{"formula": "B₂AsSb", "sg": "P4̄m2, No. 115", "case": "[100], [001] shear strain component = +3%", "xc": "r2SCAN", "strain energy per atom [meV/atom]": 5.602, "shear stress [GPa]": 3.768}
{"formula": "Ag₂HgGeS₂Te₂", "sg": "C2, No. 5", "case": "-1.5% uniaxial strain parallel to [010]", "xc": "LDA", "strain energy per atom [meV/atom]": 0.445, "longitudinal stress in uniaxial tension (+) or compression (−) [GPa]": -0.361}